DFT results

Sn2GeSi5 (Cm) (+2% uniaxial strain parallel to [100]) was studied in PBEsol, where its energy relative to the unstrained structure equals 2.945 meV atom⁻¹ and its uniaxial stress (tension positive) equals 2.063 GPa.

FeCoB2 (Pmn2_1) ((001) biaxial strain, ε = +1.5%) was studied in PBE, where its density of states N(E) averaged over approximately E_F ± 0.2 eV equals 0.599 states/eV per atom, its spin polarisation of the electronic states near the Fermi level equals -66.05 %, its largest on-site spin moment equals 1.291 μ_B, its energy relative to the unstrained structure equals 5.160 meV atom⁻¹ and its average of the two in-plane principal stresses (tension taken as positive) equals 7.036 GPa.

La2RhZn (P4/mmm) was studied in BLYP, where its enthalpy of formation equals -0.57 eV atom⁻¹.

As measured, BiF3 (Fm-3m) has a formation enthalpy of -910.4 kJ/mol, or -2.359 eV/atom (cubic, 298 K). BiF3 (Fm-3m) was studied in WC, where its enthalpy of formation equals -2.33 eV atom⁻¹.